First-principles data

Within LDA (VWN), a (001)-oriented surface of rocksalt InP (film 8.2 angstroms in thickness) is found to have a calculated band gap of 0.00 eV. Experimentally, bulk InP (cubic (-43m), F-43m) has a band gap of 1.35 eV.